DFT results

When the reaction AlMe3 → C3H8Al* + H* (by C-H scission, on the surface's metal atoms; AlMe3 = trimethylaluminium) on bare TiN(100) (1.16 nm² cell) is calculated with RPBE//r2SCAN+rVV10 (remark: r2SCAN+rVV10 missed its lab check on barriers), the surface reaction barrier starting from the adsorbed state is 2.02 eV and the transition-state energy referenced to the reactants at infinite separation is 1.52 eV.
When the reaction HCOOH → O2CH* + H* (by O-H scission) on amorphous HfO2 with 6.7 OH per nm² (1.19 nm² cell) is calculated with HSE06-D3(BJ)//r2SCAN+rVV10 (remark: r2SCAN+rVV10 missed its lab check on barriers; one patch of a glass that a learned potential made; the saddle may be that of another motion), the surface reaction barrier starting from the adsorbed state is 0.32 eV and the transition-state energy referenced to the reactants at infinite separation is -0.87 eV.
We ran HSE06-D3(BJ)//r2SCAN+rVV10 with a CCSD(T) cluster correction on the reaction F* + H* → HF(g) (recombinative desorption) at two bonded surface atoms (Ge-F and Ge-H) on otherwise H-terminated Si(110) (1.25 nm² slab cell) (remark: r2SCAN+rVV10 missed its lab check on barriers) and found that its forward activation energy is 2.34 eV and its energy barrier of the reverse surface reaction, from adsorbed products is 0.71 eV.
We ran HSE06-D3(BJ)//r2SCAN+rVV10 on the reaction O-H* + Si(nBu)(OH)3 → O-Si(nBu)(OH)2* + H2O (Si(nBu)(OH)3 = butyltrihydroxysilane) on a-SiO2 with a surface OH coverage of 4.1 per nm² (lateral cell area: 1.45 nm²) (remark: r2SCAN+rVV10 missed its lab check on barriers; one patch of a glass that a learned potential made; the slab has a lower form) and found that its surface reaction barrier starting from the adsorbed state is 1.32 eV and its transition-state energy referenced to the reactants at infinite separation is -0.15 eV.
We ran HSE06-D3(BJ)//r2SCAN+rVV10 with a CCSD(T) cluster correction on the etch step (*Ge)2(*GeH)GeH + H2O(g) + NH3(g) → (*Ge)2(*GeH)Ge(OH) + H2(g) + NH3(g) (H2O replacing H, with NH3 as the proton's relay) on hydrogen-passivated Ge(100)-2×1 surface with one hydrogen atom on each dimer atom (periodic slab with a lateral area of 1.28 nm²) (remark: r2SCAN+rVV10 missed its lab check on barriers) and found that its E_act (adsorbed reactants → TS) is 1.84 eV, its ΔE‡ measured from the separated reactants is 1.21 eV, its backward activation energy Ea,b (adsorbed products as reference) is 1.57 eV and its ΔE_overall (maximum of later-state minus earlier-state energy, incl. desorption) is 1.84 eV.
When the reaction NH3(g) → NH2* + H* (dissociative adsorption) at two bonded surface atoms (bare Si and bare Si) on otherwise H-covered Si(110) (1.25 nm² cell) is calculated with RPBE//r2SCAN+rVV10 (remark: r2SCAN+rVV10 missed its lab check on barriers), the barrier height referenced to the adsorbed state is 1.00 eV, the apparent barrier referenced to separated reactants is 0.03 eV and the reverse activation energy is 1.87 eV.
When the reaction Ge2H6 → Ge2H5* + H* (with the H going to the surface's N or O, opening one of the surface's Si-N bonds) on amorphous Si2N2O with 1.7 NH2, 3.4 OH and 3.4 NH per nm² (1.18 nm² cell) is calculated with ωB97M-V//r2SCAN+rVV10 (remark: r2SCAN+rVV10 missed its lab check on barriers; an unconfirmed saddle; its edge-sharing tetrahedra may be unusually reactive; one patch of a glass that a learned potential made; the saddle may be that of another motion; the slab has a lower form), the surface reaction barrier starting from the adsorbed state is 1.76 eV and the transition-state energy referenced to the reactants at infinite separation is 1.21 eV.
When the reaction O-H* + Hf(NO3)4 → O-Hf(NO3)3* + HNO3 on a-Al2O3 with a surface OH coverage of 7.2 per nm² (lateral cell area: 1.11 nm²) is calculated with HSE06-D3(BJ)//r2SCAN+rVV10 (remark: r2SCAN+rVV10 missed its lab check on barriers; includes a surface proton's move; one patch of a glass that a learned potential made; other bonds change too; the slab has a lower form), the surface reaction barrier starting from the adsorbed state is 1.08 eV.
When the ligand transfer F* + Al(CH3)3 → CH3* + AlF(CH3)2, which hands CH3 to a top Zr atom (originally bonded to 6 F) on (100)-oriented β-ZrF4 surface (lateral cell area of 1.54 nm²) is calculated with ωB97M-V//r2SCAN+rVV10 (remark: r2SCAN+rVV10 missed its lab check on barriers; a higher saddle may lie on the way; a lower path may exist), the E(TS) − E(adsorbed state) is 0.12 eV, the energy of the TS referenced to the separated reactants is -1.21 eV, the transition-state energy relative to the adsorbed products is 0.46 eV and the max_(i<j) (Ej − Ei) along the reaction path, including desorption is 1.92 eV.
When the etch step (*N)HfF3 + H2O(g) → *NH + HfF3(OH)(g) (H2O breaking the last Hf-N back bond; once the site has reacted with 2 HF; Hf in place of the reacting Si atom; the site also has a dative bond to *NH2) on β-Si3N4(0001) with 6.0 NH2 and 6.0 NH per nm² (1.50 nm² cell) is calculated with HSE06-D3(BJ)//r2SCAN+rVV10 with a ωB97M-V cluster correction (remark: r2SCAN+rVV10 missed its lab check on barriers), the E_act (adsorbed reactants → TS) is 0.73 eV, the ΔE‡ measured from the separated reactants is 0.27 eV, the backward activation energy Ea,b (adsorbed products as reference) is 1.09 eV and the ΔE_overall (maximum of later-state minus earlier-state energy, incl. desorption) is 1.99 eV.
When the reaction NH3(g) + CH3* → NH2* + CH4(g) (exchange with a surface group; the molecule's H atom bonds to the surface group's C atom, and the rest of the molecule stays on the surface) at a surface Ga atom on otherwise clean (10-10)-oriented Al0.25Ga0.75N surface (H on an adjacent N, 1.29 nm² surface cell) is calculated with HSE06-D3(BJ)//r2SCAN+rVV10 (remark: not checked against measurements; a higher saddle may lie on the way; one random arrangement of the alloy; the barrier may be largely the molecule's release from another site; the saddle covers only a later part of the step), the barrier height referenced to the adsorbed state is 1.56 eV, the apparent barrier referenced to separated reactants is -0.12 eV and the energy barrier of the reverse surface reaction, from adsorbed products is 0.57 eV.
When the reaction PhPO3H2 → C6H6O3P* + H* (by O-H scission; PhPO3H2 = phenylphosphonic acid) on Cu(111) (clean surface) (lateral cell area: 0.88 nm²) is calculated with RPBE//r2SCAN+rVV10 (remark: r2SCAN+rVV10 missed its lab check on barriers), the surface reaction barrier starting from the adsorbed state is 0.77 eV and the transition-state energy referenced to the reactants at infinite separation is 1.25 eV.
When the reaction C4H12NSi* + H2O → C4H13NOSi + H* at a full inhibitor layer of bis(dimethylamino)dimethylsilane (bound by SiMe2(NMe2)2 → SiC4H12N* + C2H6N*; 1.3 per nm²) on W(110) (clean surface) (lateral cell area: 1.48 nm²) is calculated with optB88-vdW//r2SCAN+rVV10 (remark: r2SCAN+rVV10 missed its lab check on layers' densities and losses), the surface reaction barrier starting from the adsorbed state is 0.27 eV, the transition-state energy referenced to the reactants at infinite separation is 0.07 eV, the largest on-path barrier, referenced to a local minimum along the path is 0.61 eV, the adsorbed-product state energy with respect to the isolated reactants is -0.84 eV, the net reaction energy with reactants and products at infinite separation is 0.45 eV and the product desorption energy is 1.29 eV.
We ran RPBE//r2SCAN+rVV10 on the ligand transfer F* + SiCl4 → Cl* + SiFCl3, which hands Cl to a top In atom (originally bonded to 6 F) on InF3(01-12) facet (lateral cell area of 1.17 nm²) (remark: r2SCAN+rVV10 missed its lab check on barriers) and found that its E(TS) − E(adsorbed state) is 0.54 eV, its energy of the TS referenced to the separated reactants is 0.91 eV, its transition-state energy relative to the adsorbed products is 1.04 eV and its max_(i<j) (Ej − Ei) along the reaction path, including desorption is 0.91 eV.
When the reaction SiCl2(g) + CH3* → CH2(SiHCl2)* (insertion in a surface bond) at a surface C atom at a step's edge on otherwise H-passivated 4H-SiC(0001) surface with bilayer-high steps (H on an adjacent C, 2.62 nm² surface cell) is calculated with ωB97M-V//r2SCAN+rVV10 (remark: not checked against measurements), the barrier height referenced to the adsorbed state is 2.39 eV, the apparent barrier referenced to separated reactants is 1.97 eV, the reverse activation energy is 3.43 eV and the overall kinetic barrier (largest cumulative energy climb between any state and a later one) is 2.39 eV.
We ran r2SCAN+rVV10 on the reaction Al(CH3)3(g) → Al(CH3)2* + CH3* (dissociative adsorption; Al(CH3)2 goes to the N atom and CH3 to the Ga atom) at two top atoms that surface each other across a trough (bare Ga and bare N) on clean GaN(10-10) (1.32 nm² cell) (remark: this method missed its lab check on barriers) and found that its barrier height referenced to the adsorbed state is 0.08 eV, its apparent barrier referenced to separated reactants is -2.05 eV and its reverse activation energy is 0.40 eV.